Calculated properties

crystal, case, method, remark, result
isolated slab with 8 metal-atom layers built from bulk ferroelectric Pca21 Hf0.5Zr0.5O2 in the (011) orientation, "polar axis c, Hf and Zr in alternate planes, at +3% biaxial strain, with 1 × (OH⁻ added on the positive face and H⁺ added on the negative face) per 40 Å² cell", r2SCAN+rVV10, not checked against measurements, change from the bulk in the spacing between cation layers 7 and 8 (counted from the polarization's positive face) -13.0 %
isolated slab with 16 metal-atom layers built from bulk ferroelectric Pca21 ZrO2 in the (011) orientation, "c as the polar axis, unpassivated, surface polarity assigned as cleaved", r2SCAN+rVV10, "this method missed its lab check; the film left that phase as it relaxed, and what it became depends on the search", change from the bulk in the spacing between cation layers 7 and 8 (counted from the polarization's positive face) -20.9 %; change from the bulk in the spacing between cation layers 8 and 9 (counted from the polarization's positive face) 25.2 %; change from the bulk in the spacing between cation layers 9 and 10 (counted from the polarization's positive face) -21.0 %; change from the bulk in the spacing between cation layers 10 and 11 (counted from the polarization's positive face) 26.8 %; change from the bulk in the spacing between cation layers 11 and 12 (counted from the polarization's positive face) -22.8 %; change from the bulk in the spacing between cation layers 12 and 13 (counted from the polarization's positive face) 30.5 %